SiH4 adsorbed on Si(100)-(2×1), with one Br on each dimer atom, coverage 0.85 per nm², intact by HSE06-D3//r2SCAN+rVV10 (remark: not checked against measurements) -> adsorption energy (negative if bound) -0.20 eV
N₂O on am-Al₂O₃ with a surface OH concentration of 7.2×10¹⁴ cm⁻², molecularly adsorbed at 0.90 per nm² by ωB97M-V//r2SCAN+rVV10 (remark: not checked against measurements; one small patch, and a learned potential made the glass; the surface is metastable, as it has a lower form) -> adsorption energy (negative if bound) -0.49 eV
GaEt3 adsorbed on fluorinated monoclinic HfO2(001), with 7.6 bridging F per nm², molecularly adsorbed at 0.95 per nm² by r2SCAN+rVV10 (remark: not checked against measurements; one of several forms of this termination; the surface is metastable, as it has a lower form) -> adsorption energy (negative if bound) -1.45 eV
octafluorocyclobutane adsorbed on α-quartz SiO2(0001) with 9.7 geminal silanols per nm², molecularly adsorbed at 0.70 per nm² by RPBE-D3//r2SCAN+rVV10 (remark: the same calculation in r2SCAN+rVV10 missed its lab check) -> adsorption energy (negative if bound) -0.19 eV
Si-precovered Rh(111) (9.9 Si per nm²) with adsorbed Si₂H₆, cell cross-section 1.01 nm^2 by r2SCAN+rVV10//rev-vdW-DF2 (remark: the same calculation in rev-vdW-DF2 missed its lab check on clean surfaces; the slab's lower magnetic state isn't used) -> adsorption energy (negative if bound) -0.39 eV
Mo(N(CH3)2)4 adsorbed on Mo(110) by RPBE//rev-vdW-DF2 (remark: the same calculation in rev-vdW-DF2 missed its lab check; some starts fell apart, so it may be short-lived) -> adsorption energy (negative if bound) -0.48 eV, formation energy (against Mo(s), CH4(g), NH3(g) and H2(g)) 10.46 eV